DFT results

compound; system; method; remark; Bader charge of B (ground state) [e]; change in the Bader charge of B (from the perfect crystal) [e]
zinc-blende BN; vacancy on the N sublattice (VN), charge -1, atom: B with 3 N at 1.54 to 1.80 Å and 1 B at 2.01 Å, 1.5 Å from the defect; r2SCAN meta-GGA; the vacancy's electrons may be shared out unevenly; 1.49; -0.70